Computed values

orthorhombic Zr4BN2(130) (No. 63)
functional: DFT-r2SCAN
adsorption energy of whole H2O in r2SCAN: -0.88 eV

HfCoAs (Pnma), (210) surface
functional: DFT-r2SCAN
adsorption energy of H by r2SCAN: -0.86 eV
adsorption energy of OH by r2SCAN: -1.363 eV
adsorption energy of H less that of OH by r2SCAN: 0.50 eV

orthorhombic V3AsO(010) (No. 63)
functional: DFT-r2SCAN
surface energy: 1.6 J/m²

MgTiNi (P4/nmm)
functional: DFT-r2SCAN
net magnetic moment: 0.0 μB per atom

orthorhombic CsTaWO6 (No. 74)
functional: DFT-HSE06
calculated least direct gap: 4.33 eV

trigonal TiTaN (No. 156)
functional: DFT-r2SCAN
bulk modulus: 249 GPa

Ti2Si (I4/mcm), dilute Li solute
functional: DFT-r2SCAN
heat of solution of Li: 1.42 eV
heat of solution of Li at saturation: 1.42 eV
change of volume by one atom of Li: 2.3 Å³

orthorhombic Zr4Al3Ge(001) (No. 25)
functional: DFT-r2SCAN
surface energy: 1.6 J/m²

TaNi3 (Pmmn), (001) surface
functional: RPBE
adsorption energy of O by RPBE: -0.83 eV
adsorption energy of OH by RPBE: -0.42 eV
adsorption energy of O less that of OH by RPBE: -0.42 eV

monoclinic CdAsO2Cl (No. 11)
functional: DFT-HSE06
calculated least direct gap: 4.02 eV

orthorhombic BaPd3Sn (No. 74)
functional: r2SCAN+rVV10
formation energy: -0.6 eV per atom

MgZnTe2 (P-4m2)
functional: DFT-HSE06
calculated least direct gap: 2.49 eV
calculated band gap with spin-orbit coupling: 2.20 eV

NaGdCl4 (P-1)
functional: DFT-r2SCAN
volume: 26 Å³ per atom

LiAlO2 (P41212)
functional: DD-r2SCANH
calculated band gap: 8.9 eV

tetragonal LiCuIn2Te4 (No. 82)
functional: DFT-r2SCAN
volume: 32 Å³ per atom

rhombohedral MgAlON(11-20) (No. 160)
functional: r2SCAN+rVV10
surface energy: 2.1 J/m²